Simulation summary

With PBE0-D3(BJ)/SMD//B3LYP-D4 with no outer waters, we obtain for the aqueous conversion of [Zr(H3SiO4)2(OH)3(H2O)]⁻ (distorted octahedral, singlet, ligand bound by 2 O, protonated at O ×6) to [Zr(H2SiO4)(H3SiO4)(OH)2(H2O)2]⁻ (octahedral, singlet, ligand bound by 2 O, protonated at O ×5) (balanced by liquid water; ligand, in any protonation state: silicate) (remark: not checked against measurements) a standard Gibbs free energy change at 25 °C of 18.3 kJ/mol.